Simulation summary

Within HSE06 on r2SCAN geometries, an In atom (bonded to 6 O; 2.36 Å from the defect) at an O vacancy holding one H (charge -1; as H on metal; the missing O was bonded to 2 In, 1 Ga and 1 Zn; nearest metals Zn at 1.9 Å, Ga at 2.0 Å, In at 2.1 Å, In at 2.4 Å and Ga at 3.4 Å) in amorphous indium gallium zinc oxide with an atomic ratio of In:Ga:Zn = 3:1:2 (remark: such values missed their lab check, which had only other elements; a learned potential made the glass; it may ionize in a larger cell; metals trap two of the electrons, and in HSE06 such forms are almost never as stable as charge +1) is found to have an indium-115 quadrupolar coupling C_Q of 196 MHz.

Within HSE06 on r2SCAN+rVV10 geometries, an M-phase (P21/c) ZrO$_{2}$ (110) film with 8 layers of metal ions and vacuum on both sides (biaxial strain ε = +3%, bare surfaces) (remark: this method missed its lab check; the k-mesh can miss a band edge) is found to have a bulk-referenced ionization potential (average of the two surfaces) of 6.73 eV.